First-principles data

Calculations on Hg3CdS4 [I-42m] with r2SCAN+rVV10 yield a mass per unit volume of 6.87 g/cm3, an energy above the convex hull of competing phases of 35 meV atom⁻¹ and a cohesive energy (E_coh) of 2.33 eV per atom.
With r2SCAN+rVV10, we obtain for trigonal S6Sb2SnTl2 [P-3] a mass per unit volume of 5.42 g/cm3, an energy above the convex hull of competing phases of 19 meV atom⁻¹ and a cohesive energy (E_coh) of 3.33 eV per atom.
With r2SCAN+U, we obtain for monoclinic Cu5O10V2 [P2_1/c] a mass per unit volume of 4.88 g/cm3 and an energy above the convex hull of competing phases of 9 meV atom⁻¹. In experiments on it, the density is 5 g/cm³ (stoiberite, synthetic, specific gravity).
Calculations on MgGa2Se4 [I-4] with DFT-r2SCAN yield a mass per unit volume of 4.44 g/cm3, an energy above the convex hull of competing phases of -15 meV atom⁻¹ and a cohesive energy (E_coh) of 3.44 eV per atom.
With DFT-r2SCAN, we obtain for tetragonal CeMn2Si2 [I4/mmm] a mass per unit volume of 5.71 g/cm3, an energy above the convex hull of competing phases of -67 meV atom⁻¹, a cohesive energy (E_coh) of 4.56 eV per atom and a N(EF) of 0.81 per eV per atom.
Calculations on orthorhombic Pd3ScSn [Cmcm] with DFT-r2SCAN yield a mass per unit volume of 9.47 g/cm3, an energy above the convex hull of competing phases of 4 meV atom⁻¹, a cohesive energy (E_coh) of 4.71 eV per atom and a N(EF) of 0.42 per eV per atom.
With DFT-r2SCAN, we obtain for Ho3Ga5O12 [Ia-3d] a mass per unit volume of 7.51 g/cm3 and an energy above the convex hull of competing phases of -45 meV atom⁻¹.
With r2SCAN+rVV10, we obtain for BiSbTeSe2 [R3m] a mass per unit volume of 6.83 g/cm3, an energy above the convex hull of competing phases of -3 meV atom⁻¹ and a cohesive energy (E_coh) of 2.97 eV per atom.
Calculations on cubic CdCoDy4 [F-43m] with DFT-r2SCAN yield a mass per unit volume of 9.21 g/cm3, an energy above the convex hull of competing phases of -29 meV atom⁻¹ and a N(EF) of 0.71 per eV per atom.
Calculations on tetragonal Pd3Pt4Ti [I4/mmm] with DFT-r2SCAN yield a mass per unit volume of 15.74 g/cm3, an energy above the convex hull of competing phases of 4 meV atom⁻¹ and a N(EF) of 0.98 per eV per atom.
Calculations on YTa3N6 [P21/m] with DFT-r2SCAN yield a mass per unit volume of 10.47 g/cm3, an energy above the convex hull of competing phases of 58 meV atom⁻¹ and a cohesive energy (E_coh) of 7.05 eV per atom.
Calculations on triclinic Fe9O10 [P-1] with r2SCAN+U yield a mass per unit volume of 5.55 g/cm3 and an energy above the convex hull of competing phases of 42 meV atom⁻¹.
With DFT-r2SCAN, we obtain for orthorhombic As2Mn2NbNi [Pmc2_1] a mass per unit volume of 7.84 g/cm3, an energy above the convex hull of competing phases of 89 meV atom⁻¹, a cohesive energy (E_coh) of 4.31 eV per atom and a N(EF) of 0.52 per eV per atom.
Calculations on tetragonal Li4P3Sr [I4/mmm] with DFT-r2SCAN yield a mass per unit volume of 2.43 g/cm3, an energy above the convex hull of competing phases of 32 meV atom⁻¹ and a N(EF) of 0.06 per eV per atom.
With r2SCAN+rVV10, we obtain for cubic potassium iodide (KI) [Fm-3m] a mass per unit volume of 3.21 g/cm3, an energy above the convex hull of competing phases of -277 meV atom⁻¹ and a cohesive energy (E_coh) of 2.88 eV per atom. Experimentally, it has a density of 3.13 g/cm³ (B1) and a cohesive energy of 2.69 eV per atom.
With DFT-r2SCAN, we obtain for orthorhombic Al2Ba3P4 [Pnma] a mass per unit volume of 3.97 g/cm3, an energy above the convex hull of competing phases of -14 meV atom⁻¹ and a cohesive energy (E_coh) of 4.17 eV per atom. Experimentally, Al2Ba3P4 (orthorhombic) has a density of 4.042 g/cm³ (200 K, calculated from X-ray cell).
Calculations on sulvanite-type copper vanadium telluride with r2SCAN+rVV10 yield a mass per unit volume of 6.25 g/cm3, an energy above the convex hull of competing phases of -26 meV atom⁻¹ and a cohesive energy (E_coh) of 3.69 eV per atom.
Calculations on wurtzite-derived Mg2N3P with r2SCAN+rVV10 yield a mass per unit volume of 3.14 g/cm3, an energy above the convex hull of competing phases of -247 meV atom⁻¹ and a cohesive energy (E_coh) of 4.77 eV per atom.
With DFT-r2SCAN, we obtain for Y4Mg3Tl [R-3m] a mass per unit volume of 4.81 g/cm3, an energy above the convex hull of competing phases of 11 meV atom⁻¹, a cohesive energy (E_coh) of 3.19 eV per atom and a N(EF) of 0.90 per eV per atom.
With DFT-r2SCAN, we obtain for cubic Be3Fe [Pm-3m] a mass per unit volume of 4.03 g/cm3, an energy above the convex hull of competing phases of 12 meV atom⁻¹, a cohesive energy (E_coh) of 4.18 eV per atom and a N(EF) of 0.19 per eV per atom.
With DFT-r2SCAN, we obtain for hexagonal NiPdSi [P-62m] a mass per unit volume of 8.60 g/cm3, an energy above the convex hull of competing phases of 41 meV atom⁻¹, a cohesive energy (E_coh) of 5.08 eV per atom and a N(EF) of 0.23 per eV per atom.
Calculations on rhombohedral Cu2GaSr [R-3m] with DFT-r2SCAN yield a mass per unit volume of 5.70 g/cm3, an energy above the convex hull of competing phases of -19 meV atom⁻¹, a cohesive energy (E_coh) of 3.38 eV per atom and a N(EF) of 0.45 per eV per atom.
With DFT-r2SCAN, we obtain for tetragonal GaIr2O6 [P4_2/mnm] a mass per unit volume of 9.77 g/cm3, an energy above the convex hull of competing phases of -17 meV atom⁻¹, a cohesive energy (E_coh) of 5.03 eV per atom and a N(EF) of 0.36 per eV per atom.
With r2SCAN+rVV10, we obtain for LiMnAlF6 [P-31c] a mass per unit volume of 3.60 g/cm3, an energy above the convex hull of competing phases of -18 meV atom⁻¹ and a cohesive energy (E_coh) of 5.01 eV per atom. Experimentally, LiMnAlF6 (trigonal) has a density of 3.45 g/cm³ (X-ray density).
With DFT-r2SCAN, we obtain for cubic Rb3SbSe3 [P2_13] a mass per unit volume of 3.81 g/cm3, an energy above the convex hull of competing phases of -97 meV atom⁻¹ and a cohesive energy (E_coh) of 2.90 eV per atom.
Calculations on orthorhombic AlInN2 [Pmc2_1] with DFT-r2SCAN yield a mass per unit volume of 5.52 g/cm3, an energy above the convex hull of competing phases of 39 meV atom⁻¹ and a cohesive energy (E_coh) of 4.72 eV per atom.
Calculations on monoclinic FeNaO8Ti3 [Cm] with r2SCAN+U yield a mass per unit volume of 4.00 g/cm3 and an energy above the convex hull of competing phases of 1 meV atom⁻¹. Experimentally, FeNaO8Ti3 (freudenbergite, C2/m) has a density of 3.97 g/cm³ (calculated from X-ray cell).
Calculations on orthorhombic Ag2HgS3SeSi [Pmn2_1] with DFT-r2SCAN yield a mass per unit volume of 5.57 g/cm3, an energy above the convex hull of competing phases of 25 meV atom⁻¹ and a cohesive energy (E_coh) of 3.18 eV per atom.
Calculations on rhombohedral Co4Ge3In [R3] with DFT-r2SCAN yield a mass per unit volume of 8.96 g/cm3, an energy above the convex hull of competing phases of 139 meV atom⁻¹, a cohesive energy (E_coh) of 4.06 eV per atom and a N(EF) of 0.22 per eV per atom.
Calculations on tetragonal GeHgNa2Se4 [I-42m] with DFT-r2SCAN yield a mass per unit volume of 5.35 g/cm3, an energy above the convex hull of competing phases of 26 meV atom⁻¹ and a cohesive energy (E_coh) of 2.79 eV per atom.
Calculations on trigonal Cl3K2Na [P-3m1] with DFT-r2SCAN yield a mass per unit volume of 2.06 g/cm3, an energy above the convex hull of competing phases of 17 meV atom⁻¹ and a cohesive energy (E_coh) of 3.29 eV per atom.
With DFT-r2SCAN, we obtain for 8H-silicon carbide [P6_3mc] a mass per unit volume of 3.22 g/cm3, an energy above the convex hull of competing phases of -300 meV atom⁻¹ and a cohesive energy (E_coh) of 6.44 eV per atom. Experiment gives SiC (4-layer polytype, P63mc) a density of 3.2 g/cm³ (ceramic, sintered, mixed 4H/6H, powder with 1.69 wt% O). Experiment gives SiC (phase not stated) a cohesive energy of 1180 kJ/mol.